Simulation summary

crystal & functional & remark & result \\
\hline
reaction Ti(CH3CH(CH3)O)* + H* → Ti* + CH3CH(CH3)OH* on Si/Ti-terminated Ti5Si3(0001) & rev-vdW-DF2 & the program warned about an electronic state; the saddle is only one stage's, and another may be higher; DFT didn't follow the whole path & Ti-O separation at the saddle point for the dissociating bond 2.15 angstrom; O···H distance in the TS geometry (bond making) 1.21 angstrom; magnitude of the TS imaginary frequency with the slab atoms held fixed 1234 cm⁻¹; ΔZPE‡ (forward) -0.06 eV \\
reaction Ti(CH3C(CH3)O)* → Ti* + CH3C(CH3)O* on Si/Ti-terminated C54-TiSi2(131) (axes a < b < c) & rev-vdW-DF2 & - & Ti-O separation at the saddle point for the dissociating bond 3.12 angstrom; magnitude of the TS imaginary frequency with the slab atoms held fixed 64 cm⁻¹; Q$_{ads}$^TS (Bader, net) 0.26 e; ΔZPE‡ (forward) -0.02 eV \\